First-principles data

* LaBiTe (space group P4/nmm): r2SCAN+rVV10 energy of formation -1.43 eV per atom